* near-interfacial V_O defect with one N atom added, a-HfO<sub>2</sub> on a-In<sub>2</sub>O<sub>3</sub>, in the amorphous In<sub>2</sub>O<sub>3</sub>, 1.3 Å away from interface 1: HSE06 (remark: one site in one model; one charge is only metastable; the glass itself may hold the carrier; includes a wider rearrangement of the stack; an unsure charge correction; this method missed its lab check) +4/+3 trap level above the valence band edge of amorphous In<sub>2</sub>O<sub>3</sub> 2.08 eV, +3/-1 trap level above the valence band edge of amorphous In<sub>2</sub>O<sub>3</sub> 2.51 eV